First-principles data

Crystal & Symmetry & System & Functional & Remark & Density of states N(E) averaged over approximately E$_F$ ± 0.4 eV [states/eV per atom] \\
\hline
Mg$_4$IrRhGe$_2$ & P-6m2 & - & PBEsol & doubtful & 0.280 \\
Ni4CuIn & F-43m & neutral In-on-Ni antisite, 24-atom cell & PBEsol & not the ground state; doubtful & 0.953 \\
V$_3$Ga$_2$N & P4$_1$32 & C-for-N substitution, 1 out of 4 & r2SCAN & - & 0.554 \\
YPd$_5$Te & P4/mmm & neutral vacant Y site, 28 atoms/cell & r2SCAN & - & 0.364 \\